First-principles data

Q: What does vdW-DF2 give for Ga8SeS7 (space group Cm) (remark: doubtful: it includes the strain energy of another functional's geometry)?
A: The energy of mixing from GaSe and GaS in the P63/mmc structure is 3.738 meV/atom.

Q: What does r2SCAN give for the (100) surface of Fe13Si2 (space group C2/m) (11.3 Å film)?
A: The theoretical band gap is 0.00 eV.

Task: estimate the r2SCAN result for the (100) surface of Hf4AlP (space group I422) (16.3 Å film).
Answer: mean distance to the nearest neighbour 2.698 Å, distance between the film's outermost nuclei 14.83 Å and shortest distance between two atoms 2.591 Å

Q: What does r2SCAN give for C-site Ge in rhombohedral Y2CBr2 (space group #166) (substitution level 1/7) (remark: doubtful: it includes the strain energy of another functional's geometry)?
A: The substitution energy is 0.15 eV.